Calculated properties

crystal, case, method, Sn-Br distance (center to ligand) [Å], Br-Sn-Br angle [degrees]
gaseous SnBr3, name: tin tribromide, ωB97X-D3(BJ), 2.461, 108